Simulation summary

Task: estimate the r2SCAN+rVV10 result for orthorhombic CuSe2(010) on top of tetragonal RbAgO(110), lattice match 3.
Answer: shortest distance across the interface 3.17 Å and potential step due to the interface dipole 1.86 eV

Task: estimate the r2SCAN+rVV10 with HSE06 band edges result for hexagonal MoTe2(0001) covered by B1 MgO(100), lattice match 2.
Answer: VBO (MgO relative to MoTe2) -1.47 eV and CBO (MgO relative to MoTe2) 4.02 eV

Q: What does r2SCAN give for Zn2GeS4 (space group I-4)?
A: The bulk elastic modulus is 51 GPa.

Task: estimate the r2SCAN+rVV10 result for α-CaF2(111) on top of orthorhombic MoO3(100), lattice match 2.
Answer: W_sep 0.155 J m-2, shortest distance across the interface 2.66 Å and potential step due to the interface dipole -0.0780 eV

Q: What does r2SCAN+rVV10 give for tetragonal SrO2(001) on top of cubic ZnS(100)?
A: The W_sep is 0.470 J m-2, the shortest distance across the interface is 2.18 Å and the potential step due to the interface dipole is -1.04 eV.

Task: estimate the r2SCAN+rVV10 with HSE06 band edges result for R-3m SrCN2(01-12) on I-42d CuGaS2(101).
Answer: VBO (SrCN2 relative to CuGaS2) -0.270 eV and CBO (SrCN2 relative to CuGaS2) 1.95 eV

Task: estimate the HSE06 result for rhombohedral HgGa4Sb4Te (space group R3m).
Answer: theoretical E_gap 0.57 eV

Q: What does r2SCAN+rVV10 give for monoclinic InTaO4(010) on top of trigonal Tm2O2S(01-11)?
A: The W_sep is 1.41 J m-2, the shortest distance across the interface is 2.11 Å and the potential step due to the interface dipole is -0.0286 eV.

Q: What does r2SCAN+rVV10 give for monoclinic Ni3Sn4(20-1) on top of hexagonal ScAl3C3(0001)?
A: The shortest distance across the interface is 2.22 Å and the potential step due to the interface dipole is 2.61 eV.

Q: What does r2SCAN give for tetragonal GaSiO3 (space group I41/a)?
A: The net spin moment is 0.00 μB/atom.

Task: estimate the r2SCAN+rVV10 with HSE06 band edges result for WSSe/BiOBr bilayer (remark: this method failed a lab check: barrier for holes).
Answer: VBO (BiOBr relative to WSSe) -2.70 eV

Q: What does HSE06 with r2SCAN's spin-orbit shift give for PtSe2/In2Se3-oct bilayer?
A: The theoretical energy gap of In2Se3-oct is 1.50 eV and the theoretical energy gap of PtSe2 is 1.74 eV.

Q: What does r2SCAN+rVV10 give for hexagonal Al5C3N(0001) on top of cubic Si(111), lattice match 2?
A: The shortest distance across the interface is 2.03 Å.

Q: What does r2SCAN+rVV10 with HSE06 band edges give for the NiAl(110)/CaF2(111) (fluorite structure) interface?
A: The Schottky barrier Φn is 3.26 eV.

Task: estimate the r2SCAN+rVV10 with HSE06 band edges result for tetragonal Ga2AsP(001) [zincblende (100)] covered by chalcopyrite CaGeN2(001).
Answer: VBO (CaGeN2 relative to Ga2AsP) -1.21 eV and CBO (CaGeN2 relative to Ga2AsP) 1.04 eV

Q: What does r2SCAN+rVV10 give for R-3m Ti5Al2C3(0001) on P63/mmc MoS2(0001)?
A: The shortest distance across the interface is 2.49 Å and the potential step due to the interface dipole is -0.193 eV.